{"formula": "cubic hafnium oxide", "sg": "Fm-3m", "lab value": "HfO2 (phase not stated): band gap 5.8 eV", "xc": "HSE06", "calculated Eg [eV]": 5.48}
{"formula": "cadmium telluride", "case": "+3.6% strain applied along the [001] axis", "xc": "Stillinger-Weber (force field)", "strain energy per atom [meV per atom]": 4.457, "uniaxial stress σ (positive in tension) [GPa]": 1.171}
{"formula": "InCuSn", "sg": "I4/mmm", "case": "keeping the AgCuSn lattice", "xc": "PBE", "average nearest-neighbor distance [Å]": 2.752, "average nearest-neighbor distance at the 9-coordinate In site [Å]": 2.864}
{"formula": "Ni2Al5", "sg": "I4/mmm", "case": "+1.2% strain applied along the [110] axis", "xc": "LDA", "remark": "doubtful", "strain energy per atom [meV per atom]": 0.607}